Simulation summary

r2SCAN + SOC gives KLi2S6Sb3 (C2/m) a valence-band spin splitting Δv of 0.00 meV, a k-linear spin-splitting coefficient of the valence band of 0.00 eV Å, a conduction-band spin splitting of 0.00 meV and a linear spin-splitting coefficient of the conduction band of 0.00 eV Å.
r2SCAN + SOC gives Rb2KTlF4 (P2/m) a valence-band spin splitting Δv of 0.00 meV, a k-linear spin-splitting coefficient of the valence band of 0.00 eV Å, a conduction-band spin splitting of 0.00 meV and a linear spin-splitting coefficient of the conduction band of 0.00 eV Å.